{"compound": "Cu (fcc) sigma-9 (114)[1-10] symmetric tilt boundary containing Ru", "system": "substituting on the most open Cu site, one solute atom per 1.08 nm²", "method": "DFT-r2SCAN", "remark": "this method missed its lab check", "segregation energy from a substitutional site in bulk Cu (negative if bound) [eV]": -0.22}